Simulation summary

| Formula | Space group | Case | Functional | Calculated lowest direct bandgap [eV] |
|---|---|---|---|---|
| WTeO6 | #103 | P = 2.5 GPa | HSE06@PBE | 1.973 |
| ordered Ge0.25Si0.75O2 | #12 | (001)-plane biaxial strain: -1.6% | HSE06@PBE | 6.275 |